Computed values

monoclinic Au8Fe3 in No. 12, ferromagnetic order
functional: hybrid DFT (HSE06)
calculated band gap: 0.00 eV